B3LYP-D4/C-PCM gives the first transition state in the aqueous cleavage of the Ge-Ge bond of GeH3-GeH3 (a cluster model of germanium) by NH2O⁻ (3 further explicit waters, etchant at 1 mol/L, direct path with no adduct; at this point: Ge-O forms and Ge-Ge breaks) (remark: the vibrations don't confirm a saddle) a Ge-Ge distance (bond to the leaving group) of 3.489 Å, a magnitude of the imaginary frequency of 28 cm-1, a Ge-O distance (forming bond) of 1.876 Å and an angle between the forming bond and the bond to the leaving group of 155 degrees.
B3LYP-D4/C-PCM gives the transition state in the aqueous oxidation of the Ge-Ge bond of GeH(GeH3)2-GeH3 (a cluster model of germanium) by H2O2 with F⁻ (3 further explicit waters, etchant at 1 mol/L, its parts already together, one-step oxidation; at this point: 2 Ge-O bonds form, Ge-Ge breaks, O-O breaks and H transfer) a Ge-Ge distance (bond to the leaving group) of 2.550 Å, a magnitude of the imaginary frequency of 544 cm-1, a Ge-O distance (forming bond) of 2.569 Å and an angle between the forming bond and the bond to the leaving group of 49 degrees.
B3LYP-D4/C-PCM gives the second intermediate in the aqueous cleavage of the Ge-Ge bond of Ge(OGeH3)2(GeH3)-GeH3 (a cluster model of germanium under its native oxide) by water (3 further explicit waters, in pure water, associative path; at this point: with the bond broken and a new group on the center) a Ge-Ge distance (bond to the leaving group) of 4.204 Å.
B3LYP-D4/C-PCM predicts that the intermediate in the aqueous cleavage of the Ge-Ge bond of Ge(GeH3)(OH)2-GeH3 (a cluster model of germanium) by water (6 further explicit waters, in pure water, direct path with no adduct; at this point: with the bond broken and a new group on the center) has a Ge-Ge distance (bond to the leaving group) of 4.179 Å.